Q: What does r2SCAN0 give for a neutral native oxygen interstitial in Ba₃Ti₂MnO₉ (P3̄m1) (45-atom cell)?
A: The calculated width of the largest electronic gap close to E_F is 3.660 eV, the calculated occupied-unoccupied gap is 3.660 eV, the net μ_spin per cell is 9 μB and the max. atomic spin moment m_s is 2.811 μB.

Q: What does DFT-r2SCAN give for GaAl₂N₃ (I4̄m2)?
A: The cell volume per atom is 10.7 Å^3/atom.

Task: estimate the DFT-PBEsol result for Mg₅Sn₂ (010) (Ibam) (14.1 Å film) (remark: doubtful).
Answer: DOS within ~0.2 eV of E_F 0.441 states/eV per atom

Q: What does HSE12 give for Cr₂AgS₄ (001) (C2/m) (15.8 Å film)?
A: The max. atomic spin moment m_s is 2.928 μB.

Q: What does DFT-HSE06 give for PtSeTe (010) (C2/m) (6.0 Å film) (remark: doubtful: it includes the strain energy of another functional's geometry)?
A: The surface energy per unit area is 0.84 J m⁻².

Task: estimate the DFT-PBEsol result for LaAu2Ag2 (I4/mmm).
Answer: c33 152.5 GPa, c44 32.73 GPa and polycrystalline Poisson's ratio ν (Hill average) 0.379

Q: What does DFT-r2SCAN give for a neutral Ba vacancy (18-fold site) in Ba3Ag8Ga3 (P-1) (28-atom cell)?
A: The DOS within ~0.4 eV of E_F is 0.428 states/eV per atom.

Q: What does DFT-r2SCAN give for VCu₂ (100) (I4/mmm) (8.8 Å film)?
A: The ⟨d_NN⟩ is 2.483 Å, the z_max − z_min of the slab's atomic positions is 7.479 Å and the shortest interatomic distance is 2.437 Å.

Task: estimate the DFT-PBEsol result for MgZr₂In (100) (I4/mmm) (4.4 Å film).
Answer: WF 3.63 eV

Task: estimate the DFT-PBEsol result for Cr substituting for S in orthorhombic InS (Pnnm) (1 in 16).
Answer: net μ_spin per cell 4 μB and max. atomic spin moment m_s 3.402 μB

Task: estimate the DFT-r2SCAN result for a neutral missing lanthanum atom (site 1 of 3) in La₇Ir₃ (P6₃mc) (40-atom cell, Ir-rich).
Answer: formation energy E_f 1.68 eV

Task: estimate the DFT-PBEsol result for a carbon-for-boron substitution in TaMo₂B₂ (P4/mbm) (1 in 12).
Answer: substitution energy 2.01 eV

Q: What does DFT-r2SCAN give for a gold-for-cadmium substitution (next to 4 S) in Mg₂Cd₃S₄Te (I4̄m2) (1 in 15)?
A: The substitution energy is 2.76 eV.

Task: estimate the DFT-r2SCAN result for a neutral Al vacancy (site 2 of 3) in In2Al3PSb4 (Imm2) (50-atom cell) (remark: doubtful: the moment doesn't fit the electron count, so bands are partly filled on this k-mesh).
Answer: net μ_spin per cell 1.25 μB and max. atomic spin moment m_s 0.194 μB

Q: What does vdW-DF2 give for a cadmium-for-gallium substitution in Ba₂InGaO₅ (Ima2) (1 in 4) (remark: doubtful: the moment doesn't fit the electron count, so bands are partly filled on this k-mesh)?
A: The net μ_spin per cell is 0.778 μB and the max. atomic spin moment m_s is 0.113 μB.

Q: What does PET-MAD-S 1.6 (machine-learned potential) give for MgHf₂C (R3m)?
A: The bulk elastic modulus is 84 GPa.

Task: estimate the PET-MAD-S 1.6 (machine-learned potential) result for the (11-20) surface of Au3In4Bi3 (P3m1) (6.7 Å film).
Answer: surface energy per unit area 0.41 J m⁻²

Q: What does DFT-HSE06 give for Sr₄ZnHg₃O₈ (R3̄m)?
A: The formation enthalpy is -1.80 eV per atom.

Task: estimate the DFT-HSE06 result for a neutral Mg-on-Hg antisite (site 2 of 2) in MgCdHgTe3 (P-4m2) (24-atom cell).
Answer: calculated width of the largest electronic gap close to E_F 1.666 eV and calculated occupied-unoccupied gap 1.666 eV

Task: estimate the MVS result for CrRu2Zn (P4/mmm).
Answer: DOS within ~0.2 eV of E_F 0.907 states/eV per atom and average Fermi velocity 2.960 10⁵ m/s

Task: estimate the DFT-r2SCAN result for Ti₄In (010) (Immm) (3.9 Å film).
Answer: DOS within ~0.2 eV of E_F 1.008 states/eV per atom

Task: estimate the r2SCAN+rVV10 result for an indium-for-germanium substitution in CaB₂GeO₆ (R3̄) (1 in 4).
Answer: substitution energy 2.60 eV

Task: estimate the r2SCAN+D3(BJ) result for an arsenic-for-selenium substitution in Ag₂HgSiS₂Se₂ (C2) (1 in 8) (remark: doubtful: it includes the strain energy of another functional's geometry).
Answer: substitution energy 1.28 eV

Task: estimate the DFT-r2SCAN result for Mg₃SnSTeSe₂ (Cm).
Answer: threshold energy for strong absorption (10 per micrometer) 2.145 eV, reflectance (589 nm) 37.03 %, optical constant n at 589 nm 4.079, imaginary refractive index (589 nm) 0.337, optical constant n at 193 nm 1.869 and imaginary refractive index (193 nm) 1.850

Task: estimate the PET-MAD-S 1.6 (machine-learned potential) result for Mg₈HfZr₃Pb₄ (I4/mmm).
Answer: cell volume per atom 22.3 Å^3/atom

Q: What does SCAN+rVV10 give for Cd₄FeOTe₂Se₂ (C2) (remark: doubtful: it includes the strain energy of another functional's geometry)?
A: The Cd₄FeOSe₄–Cd₄FeOTe₄ mixing energy (I4̄ endmembers as reference) is -9.396 meV atom⁻¹.

Task: estimate the DFT-PBEsol result for a film with its surfaces parallel to the (112̄0) planes of Ag₅Al (about 9 Å thick ({110} on the underlying cubic axes), with Au for the outermost Ag) (remark: doubtful: a label or description may not fit the structure that was computed).
Answer: distance from a substituted site to the nearest host atom in the film 2.569 Å

Q: What does PET-OMat-S (machine-learned potential) give for La₂NiGaSi₂ (Imm2)?
A: The VRH shear modulus G is 42.42 GPa, the polycrystalline Young's modulus (Hill) is 108.6 GPa, the polycrystalline Poisson's ratio ν (Hill average) is 0.280, the aggregate compressional wave velocity V_P is 4.838 km/s, the aggregate shear-wave velocity V_S is 2.673 km/s and the Debye temperature from elastic wave velocities is 318.6 K.

Task: estimate the PET-MAD-S 1.6 (machine-learned potential) result for GaPt3Ag12 (Im-3m).
Answer: VRH shear modulus G 31.83 GPa, polycrystalline Young's modulus (Hill) 86.54 GPa, highest zone-center phonon frequency of the computed cell 169.8 cm⁻¹, PtAg₃–GaAg₃ mixing energy (Pm3̄m endmembers as reference) -13.19 meV atom⁻¹, polycrystalline Poisson's ratio ν (Hill average) 0.359 and aggregate compressional wave velocity V_P 3.469 km/s

Q: What does DFT-r2SCAN give for CoRh₇Al₈ (I4/mmm) (close pair)?
A: The closest separation of the Co atom pair is 2.949 Å.

Q: What does r2SCAN+rVV10 give for Ta₂Mn (001) (I4/mmm) (19.3 Å film)?
A: The surface energy per unit area is 3.67 J m⁻².

Q: What does r2SCAN+SOC give for Ta₆Zn₇ (101̄1) (R3̄m) (12.8 Å film)?
A: The DOS within ~0.2 eV of E_F is 0.666 states/eV per atom.